First-principles data

GaIrCa2O6 in #12 | rMS-RPBEl | net magnetization 0.20 μB per atom
In6ScCa in #123, neutral native Ca interstitial, 32-atom supercell, referenced to the pure elements | DFT (r2SCAN) | defect formation energy 1.99 eV
CoCr3 in #71 | DFT (PBEsol) | a 2.853 Å | unit cell dimension b 3.945 Å | unit-cell edge length c 7.777 Å | volumetric mass density 8.154 g/cm3 | average nearest-neighbour interatomic distance 2.367 Å | average distance from Co to its 14 nearest neighbors 2.586 Å
RuY2Ca (110) surface in #123, 4.8 Å thick | DFT (r2SCAN) | calculated VBM–CBM gap 0.00 eV
GaTi2N (11-20) surface in #160, 5.9 Å thick | BEEF-vdW | DOS near EF (about ±0.2 eV) 0.743 states/eV per atom
Al5Ru6Mo (001) surface in #71, 19.0 Å thick | vdW-DF3-opt2 | DOS near EF (about ±0.2 eV) 0.571 states/eV per atom
RuV15 in #221, Fe on the vanadium site (site 4 of 4), site fraction 1/30 | HSEsol | DOS near EF (about ±0.4 eV) 1.038 states/eV per atom
AgBa2O6I in #148, neutral Ag on the I site, 40-atom supercell, referenced to the pure elements | r²SCAN+D3(BJ)-ATM (remark: doubtful) | defect formation energy 4.69 eV